First-principles data

Formula, Space group, Functional, Result
Mg6Pd5In, "Immm, orthorhombic", DFT-r2SCAN, Pd 4d contribution to N(E_F) in states per eV per Pd atom 0.17; In 5s contribution to N(E_F) in states per eV per In atom 0.10; In 5p contribution to N(E_F) in states per eV per In atom 0.65
Co8Si, "I4/mmm, tetragonal", DFT-r2SCAN, Co 3d contribution to N(E_F) in states per eV per Co atom 0.62; Si 3p contribution to N(E_F) in states per eV per Si atom 0.27